Calculated properties

Within PET-MAD-S 1.6 (machine-learned potential), rhombohedral Sn4SSeTe2 (R-3m, rhombohedral) is found to have a formation energy from the elements of -0.33 eV atom⁻¹.

orthorhombic Pd3Cu2Sb (Cmmm, orthorhombic) was studied in r2SCAN+SOC, where its density of electronic states g(E) within roughly 0.4 eV on either side of the Fermi level equals 0.355 states/eV per atom.

monoclinic TaNiPt (C2/m, monoclinic) (2/2 SL) was studied in SevenNet-l3i5 (machine-learned potential), where its V/N equals 14.9 Å³ per atom.

Within r²SCAN, orthorhombic ScTaIr2Sb2 (Pmn21, orthorhombic) is found to have a V/N of 20.4 Å³ per atom.

Within BEEF-vdW, orthorhombic Sc6AsPS4 (Pmmn, orthorhombic) (2/2 SL) (remark: doubtful: it includes the strain energy of another functional's geometry) is found to have a formation energy from the elements of -1.77 eV atom⁻¹.

RbScS2 (R3m) was studied in WC (remark: doubtful: it includes the strain energy of another functional's geometry), where its formation energy from the elements equals -1.78 eV atom⁻¹.

hexagonal CaAuBi (P63mc, hexagonal) was studied in r²SCAN, where its formation energy from the elements equals -0.77 eV atom⁻¹.

tetragonal VRh (P4/mmm, tetragonal) was studied in HSE (remark: doubtful: it includes the strain energy of another functional's geometry), where its formation energy from the elements equals -0.47 eV atom⁻¹.

Within SCAN+rVV10, rhombohedral Ba4Pt2CuAu (R3m, rhombohedral) (1/1 SL) is found to have a density of electronic states g(E) within roughly 0.4 eV on either side of the Fermi level of 0.672 states/eV per atom.

orthorhombic Y2Ir2Zn (Immm, orthorhombic) was studied in SevenNet-0 (machine-learned potential), where its Hill-averaged shear modulus G_H equals 28.14 GPa, its VRH Young's modulus equals 78.43 GPa, its highest Γ-point phonon frequency of the simulation cell equals 182.3 cm-1, its ν_H equals 0.393, its longitudinal sound velocity v_l (polycrystalline) equals 3.963 km/s and its isotropic aggregate V_S equals 1.661 km/s.

alpha-AgGaO2 was studied in mBEEF, where its electron effective mass m* equals 0.34 mₑ.

A nanosheet of SnAt2 (180°-twisted bilayer, At-on-Sn stacking) was studied in HSE, where its calculated direct gap E_g,dir equals 2.040 eV.

cubic TaW2 (Fd-3m, cubic) was studied in MACE-MPA-0 (machine-learned potential), where its formation energy from the elements equals 0.02 eV atom⁻¹.

orthorhombic Nb5V5Cr2 (Pmma, orthorhombic) (2/2 SL) was studied in MACE-MPA-0 (machine-learned potential), where its incompressibility equals 189 GPa.

cubic Ta6GaPt (Pm-3, cubic) was studied in PET-OMAD-S (machine-learned potential), where its V/N equals 16.8 Å³ per atom.

rhombohedral BaLa2Co (R3m, rhombohedral) was studied in r²SCAN, where its density of electronic states g(E) within roughly 0.4 eV on either side of the Fermi level equals 1.004 states/eV per atom.

Within MS1, tetragonal Hf2As (I4/mmm, tetragonal) (remark: doubtful: it includes the strain energy of another functional's geometry) is found to have a formation energy from the elements of -0.76 eV atom⁻¹.

Within MS-PBEl, YAsTe (Pnma) is found to have a formation energy from the elements of -1.23 eV atom⁻¹.

Within r²SCAN, Ca2CdZnSe4 (Pmm2) is found to have a formation energy from the elements of -1.34 eV atom⁻¹.

orthorhombic La2Y2Mg2AlGa (Pma2, orthorhombic) (2/2 SL) was studied in WC (remark: doubtful: it includes the strain energy of another functional's geometry), where its formation energy from the elements equals -0.29 eV atom⁻¹.

rhombohedral BaCa2Zn2In2 (R-3m, rhombohedral) was studied in r²SCAN, where its lattice parameter a equals 4.835 angstrom, its lattice parameter c equals 30.93 angstrom, its ρ_calc equals 4.597 g/cm^3, its mean nearest-neighbor separation equals 3.032 angstrom and its mean nearest-neighbour (NN) distance of indium for a coordination number of 3 equals 2.792 angstrom.

MnFeAl4 (P4/mmm) was studied in BEEF-vdW, where its formation energy from the elements equals -0.31 eV atom⁻¹.

Within SevenNet-l3i5 (machine-learned potential), cubic Nb6InSn (Pm-3, cubic) (1/1 SL) is found to have a formation energy from the elements of -0.09 eV atom⁻¹.

Within r2SCAN+rVV10, monoclinic Ti2PdIrSiGe (Pm, monoclinic) (1/1 SL) is found to have a density of electronic states g(E) within roughly 0.4 eV on either side of the Fermi level of 0.606 states/eV per atom.

monoclinic Rb2Al2BiAsH2 (Pc, monoclinic) (2/2 SL) was studied in PET-MAD-S 1.6+D3(BJ) (machine-learned potential), where its V/N equals 25.4 Å³ per atom.

Within MGGAC, orthorhombic CoAg2NiAl4 (Pmmm, orthorhombic) is found to have a density of electronic states g(E) within roughly 0.4 eV on either side of the Fermi level of 0.255 states/eV per atom, a spin polarisation near the Fermi level of -13.88 % and a maximum local spin moment of 1.012 μ_B.

orthorhombic AlGaSe3 (Pmm2, orthorhombic) (2/2 SL) was studied in GGA-PBEsol, where its formation energy from the elements equals -0.67 eV atom⁻¹.

orthorhombic LaYIr2As2 (Imm2, orthorhombic) (1/1 SL) was studied in MS0, where its density of electronic states g(E) within roughly 0.4 eV on either side of the Fermi level equals 0.575 states/eV per atom.

orthorhombic Hf2V4AsP (Amm2, orthorhombic) (1/1 SL) was studied in GGA-PBEsol, where its density of electronic states g(E) within roughly 0.4 eV on either side of the Fermi level equals 0.605 states/eV per atom.

Within SCAN, D019 Ti3Sn (P63/mmc, hexagonal) is found to have a V/N of 17.7 Å³ per atom.

orthorhombic TiV2Mo (Immm, orthorhombic) was studied in r²SCAN, where its V/N equals 14.7 Å³ per atom.

Within r²SCAN, tetragonal RhAuCd2In2 (P4mm, tetragonal) (1/1 SL) is found to have a ρ_calc of 9.423 g/cm^3, a mean nearest-neighbor separation of 2.740 angstrom, a lattice parameter a of 4.494 angstrom, a lattice parameter c of 6.583 angstrom, a mean nearest-neighbour (NN) distance of indium for a coordination number of 10 of 3.031 angstrom and a mean nearest-neighbour (NN) distance of cadmium for a coordination number of 10 of 3.057 angstrom.